Simulation summary

GaAlS2Se [Cm] by r2SCAN meta-GGA → mean atomic volume 23.1 Å³/atom
SnSe [Fmm2], at 4 GPa by DFT-LDA (remark: without LO-TO splitting) → highest phonon wavenumber at q = 0 (without LO–TO splitting) 164 cm^-1